Computed values

| crystal | case | method | remark | result |
|---|---|---|---|---|
| HF* → F* + H* on Rh(100) | - | rev-vdW-DF2 | - | F-H bond length in the transition state (breaking bond) 1.27 Å; ν‡ (magnitude of the imaginary frequency, fixed slab) 1038 cm^-1; Bader charge on the adsorbate in the transition state (net) -0.36 e; ZPE correction to the forward barrier -0.15 eV |
| dried amorphous SiO2, with strained, exposed Si and 1.4 free OH per nm² | surface Si atom (bonded to 4 O, and to C of the adsorbate; 1.4 Å below the adsorbate-free surface's top heavy atom) beside intact adsorbed HfCp2Me2, coverage 0.69 per nm² | r2SCAN on r2SCAN+rVV10 geometries | one small patch, and a learned potential made the glass; the surface is metastable, as it has a lower form; partly dissociated, with a bond stretched by over 18%; at best metastable, as a reacted form is lower | ground-state Bader charge of Si 3.17 e; q$_{Bader}$(Si) with the core hole (hole charge included) 3.03 e |